DFT results

At the HSE06 level, B substituting for N (BN) in sinoite (Si2ON2) shows a spectral width of the emission at T = 300 K (e⁻ capture, initial q = 0) of 0.73 eV.

At the r²SCAN level, an H atom (neighbours Zn at 1.70 Å (which has 4 O), Ga at 1.96 Å (4 O); nearest O at 2.15 and 2.32 Å) at interstitial H (charge 0; as H on metal; nearest metals Zn at 1.7 Å, Ga at 2.0 Å, Zn at 2.3 Å, Ga at 2.5 Å and Ga at 3.4 Å) in a-InGaZnO (In:Ga:Zn = 1:1:2) (remark: a learned potential made the glass; the structure isn't a minimum in HSE06; this form is never the stable one in HSE06) shows an isotropic hyperfine constant A_iso of ¹H of 767 MHz, a smallest-magnitude eigenvalue of the ¹H hyperfine matrix of 764 MHz, a middle eigenvalue of the ¹H hyperfine matrix (ordered by magnitude) of 766 MHz and a ¹H hyperfine interaction along the principal axis of strongest coupling of 770 MHz.

According to RPBE, a single iridium adatom on iridium (111) with ruthenium on a quarter of the top-layer lattice sites (remark: not checked against measurements; the added element's arrangement is assumed) has an adatom migration barrier for hopping in the most favourable direction of 0.412 eV.

According to r²SCAN+rVV10, the reaction Mo(MeCp)(CO)2(NO) → Mo(MeCp)(CO)(NO)* + CO (Mo(MeCp)(CO)2(NO) = dicarbonyl(methylcyclopentadienyl)(nitrosyl)molybdenum) on amorphous TiO2 with 4.1 OH/nm² (1.46 nm² supercell) (remark: not checked against measurements; one patch of a glass that a learned potential made) has a reaction energy before product desorption, relative to the separated reactants of 0.22 eV, a reaction energy including product desorption, relative to the separated reactants of 0.35 eV, a reaction energy between isolated reactants and isolated products, surface annealed of 0.21 eV and an E_des of the gaseous product of 0.13 eV.

At the r²SCAN level, N on O's site next to interstitial H in monoclinic HfO2 (space group P21/c) (on the O site with 4 Hf neighbours at a mean 2.20 Å, net spin 1 μB at charge -1 and 0 μB at charge -2, in a metastable form at charge -1) (remark: one charge is never the lowest (negative U); the pair isn't bound at some charges; the host also self-traps holes; such barriers missed their lab check, and real ones can be far lower) shows an E_b (Marcus), hole capture, q = -2 of 0.03 eV.

At the ωB97M-V//ωB97X-D3(BJ) level, loss of neutral SiH3 from Zn(SiH3)2⁻ to form Zn(SiH3)⁻ in the gas phase (remark: not checked against measurements) shows an energy change on dissociation at 0 K of 2.00 eV.

According to r²SCAN+rVV10//rev-vdW-DF2, the dissociation of adsorbed SiHF into adsorbed SiH and F on Mo(321) (remark: not checked against measurements) has a ΔE_rxn (species adsorbed separately) of -0.61 eV.

According to r²SCAN, an O atom (bonded to 3 In; 3.39 Å from the defect) at an O vacancy (charge +2; the missing O was bonded to 4 In; nearest metals In at 2.1 Å, In at 2.4 Å, In at 2.6 Å, In at 2.6 Å and Zn at 3.4 Å) in amorphous In-Ga-Zn oxide (In:Ga:Zn = 10:1:1) (remark: not checked against measurements; a learned potential made the glass; without the cell's charged background, about 0.2 eV higher per unit of positive charge; with the core hole its sign may differ) has an initial-state ΔBE(O 1s) vs. the O mean in the defect-free film of 0.22 eV and an O 1s binding energy shift without final-state effects, relative to the same atom in the absence of the defect of 0.22 eV.